{"formula": "Ti3GeO8", "sg": "C222", "xc": "DFT-PBEsol", "maximum zone-centre phonon frequency ω_max of the modelled cell [cm-1]": 805.9, "ΔE_mix vs. I41/amd TiO2 and I41/amd GeO2 [meV per atom]": 6.796}
{"formula": "CuAgGaBO4", "sg": "I-4", "xc": "SevenNet-0 (machine-learned potential)", "maximum zone-centre phonon frequency ω_max of the modelled cell [cm-1]": 804.5}
{"formula": "stannite Ag2ZnSiSe4", "xc": "DFT-HSE06", "maximum zone-centre phonon frequency ω_max of the modelled cell [cm-1]": 419.9}
{"formula": "MgZnSSe", "sg": "Cc", "xc": "DFT-PBEsol", "maximum zone-centre phonon frequency ω_max of the modelled cell [cm-1]": 341.9, "ΔE_mix vs. I-42d Mg2SSe and I-42d Zn2SSe [meV per atom]": 10.39}
{"formula": "AlGa3O4 (aluminum gallium oxide)", "sg": "P1", "xc": "DFT-r2SCAN", "maximum zone-centre phonon frequency ω_max of the modelled cell [cm-1]": 725.9, "ΔE_mix vs. Imm2 GaO and Imm2 AlO [meV per atom]": -26.92}
{"formula": "Hg2ZnSe3 (mercury zinc selenide)", "sg": "Imm2", "xc": "MACE-MPA-0 (machine-learned potential)", "maximum zone-centre phonon frequency ω_max of the modelled cell [cm-1]": 189.5}
{"formula": "KNa3C4N4", "sg": "Pm", "xc": "DFT-PBEsol", "maximum zone-centre phonon frequency ω_max of the modelled cell [cm-1]": 2114, "ΔE_mix vs. Pnma KCN and Pnma NaCN [meV per atom]": 3.388}
{"formula": "NaAlP2Se3S3", "sg": "P1", "xc": "r²SCAN+D3(BJ)", "maximum zone-centre phonon frequency ω_max of the modelled cell [cm-1]": 550.0, "ΔE_mix vs. C2 NaAlP2Se6 and C2 NaAlP2S6 [meV per atom]": 6.031}
{"formula": "NbSe2H", "sg": "R3m", "xc": "SevenNet-0+D3(BJ) (machine-learned potential)", "maximum zone-centre phonon frequency ω_max of the modelled cell [cm-1]": 1284}
{"formula": "HfTiN (hafnium titanium nitride)", "sg": "Cmmm", "xc": "PET-MAD-S 1.6 (machine-learned potential)", "maximum zone-centre phonon frequency ω_max of the modelled cell [cm-1]": 603.4, "ΔE_mix vs. P42/mnm Ti2N and P42/mnm Hf2N [meV per atom]": 18.99}
{"formula": "SSe2", "sg": "P41212", "xc": "PET-OMat-S (machine-learned potential)", "maximum zone-centre phonon frequency ω_max of the modelled cell [cm-1]": 247.4}
{"formula": "Cs2RbNa3As2", "sg": "R-3m", "xc": "DFT (LDA)", "maximum zone-centre phonon frequency ω_max of the modelled cell [cm-1]": 278.2}
{"formula": "In2PN", "sg": "P-4m2", "xc": "DFT-PBEsol", "maximum zone-centre phonon frequency ω_max of the modelled cell [cm-1]": 453.5, "ΔE_mix vs. F-43m InP and F-43m InN [meV per atom]": 144.7}
{"formula": "AuNiO2 (gold nickel oxide)", "sg": "R-3m", "xc": "SevenNet-l3i5 (machine-learned potential)", "maximum zone-centre phonon frequency ω_max of the modelled cell [cm-1]": 520.6}
{"formula": "Pd2Pt2Ge (palladium platinum germanide)", "sg": "Pm", "xc": "MACE-MPA-0 (machine-learned potential)", "maximum zone-centre phonon frequency ω_max of the modelled cell [cm-1]": 245.1, "ΔE_mix vs. Cmmm Pd4Ge and Cmmm Pt4Ge [meV per atom]": -12.11}
{"formula": "rubidium hydride", "sg": "P63/mmc", "xc": "DFT-PBEsol", "maximum zone-centre phonon frequency ω_max of the modelled cell [cm-1]": 759.8}
{"formula": "CsBaBr3 (cesium barium bromide)", "sg": "R-3c", "xc": "DFT-PBEsol", "maximum zone-centre phonon frequency ω_max of the modelled cell [cm-1]": 142.6}
{"formula": "CdZnTe2", "sg": "I-42d", "xc": "DFT-PBEsol", "maximum zone-centre phonon frequency ω_max of the modelled cell [cm-1]": 180.9}
{"formula": "AgBTeSe", "sg": "I212121", "xc": "DFT-r2SCAN", "maximum zone-centre phonon frequency ω_max of the modelled cell [cm-1]": 564.2}
{"formula": "YLuV2Se8 (yttrium lutetium vanadium selenide)", "sg": "I-4", "xc": "DFT-HSE06", "maximum zone-centre phonon frequency ω_max of the modelled cell [cm-1]": 359.6}
{"formula": "Mg2Ge2PBi3", "sg": "C2", "xc": "DFT-PBEsol", "maximum zone-centre phonon frequency ω_max of the modelled cell [cm-1]": 349.4}
{"formula": "LuAlSi2O7", "sg": "C2", "xc": "DFT-r2SCAN", "maximum zone-centre phonon frequency ω_max of the modelled cell [cm-1]": 1023, "ΔE_mix vs. C2/m Lu2Si2O7 and C2/m Al2Si2O7 [meV per atom]": -2.460}
{"formula": "Zr2O (zirconium oxide)", "sg": "P-3m1", "xc": "SevenNet-0 (machine-learned potential)", "maximum zone-centre phonon frequency ω_max of the modelled cell [cm-1]": 343.0}
{"formula": "Cs3RbMg4Bi4 intermetallic", "sg": "I4mm", "xc": "DFT-HSE06", "maximum zone-centre phonon frequency ω_max of the modelled cell [cm-1]": 241.6, "ΔE_mix vs. P4/nmm CsMgBi and P4/nmm RbMgBi [meV per atom]": 1.528}